KIBr₆ (P-1, no. 2), neutral H in an interstitial position (Hᵢ), 24-atom cell | GGA-PBEsol | net spin moment of the cell 1 μB | largest spin moment on one atom 0.401 μB
Bi₂Ge₃O₉ (P6₃/m, no. 176), Be on the Bi site (Be_{Bi}), 1 in 4 | r2SCAN meta-GGA (remark: doubtful) | net spin moment of the cell 0.513 μB | largest spin moment on one atom 0.036 μB
In₄MnMgS₈ (R3m, no. 160), P on the S site (P_{S}) (next to 3 In and 1 Mg), 1 in 16 | SCAN+rVV10 (remark: not the ground state) | net spin moment of the cell 9 μB | largest spin moment on one atom 4.264 μB
M-fergusonite NbLuO₄, Na on the Nb site (Na_{Nb}), 1 in 4 | mTASK | net spin moment of the cell 4 μB | largest spin moment on one atom 0.759 μB